Calculated properties

Calculations on a neutral Se vacancy (site 1 of 5) in Ga7AlSe5S3 [P3m1] (48-atom cell) with r2SCAN+D3(BJ) yield an avg. 1NN radial relaxation around the defect (+ outward, − inward) of -0.325 Å and a largest displacement magnitude among host-lattice atoms of 0.328 Å. With DFT-r2SCAN, we obtain for a neutral W-on-Mn antisite (WMn) in cubic Mn₄CrW [F4̄3m, cubic] (24-atom cell) (remark: doubtful) an avg. 1NN radial relaxation around the defect (+ outward, − inward) of 0.071 Å and a largest displacement magnitude among host-lattice atoms of 0.079 Å. Calculations on a neutral Se vacancy (VSe) (6-fold site) in orthorhombic Ag₅SrSe₄ [Immm, orthorhombic] (30-atom cell) with DFT-PBEsol yield an avg. 1NN radial relaxation around the defect (+ outward, − inward) of -0.304 Å and a largest displacement magnitude among host-lattice atoms of 0.596 Å. With DFT-PBEsol, we obtain for a neutral Si vacancy (VSi) (site 3 of 3) in orthorhombic GeSi₂ [Fmmm, orthorhombic] (60-atom cell) an avg. 1NN radial relaxation around the defect (+ outward, − inward) of -0.333 Å and a largest displacement magnitude among host-lattice atoms of 0.378 Å.